Simulation summary

Crystal & Space group & Method & Result \\
\hline
Cs2 F12 Na1 Rh3 & R-3m, #166 & r²SCAN & calculated minimum direct energy gap 1.54 eV \\
Ca1 Ga2 Te4 & I422, #97 & HSE & calculated minimum direct energy gap 1.13 eV; calculated band gap with SOC 0.58 eV; calculated lowest direct energy gap with spin–orbit effects 1.13 eV \\
KTlZnBr4 & P21/m & HSE & calculated minimum direct energy gap 4.87 eV; calculated band gap with SOC 4.50 eV; calculated lowest direct energy gap with spin–orbit effects 4.55 eV \\
Fr2 I6 Np1 & Fm-3m, #225 & HSE & calculated minimum direct energy gap 2.22 eV \\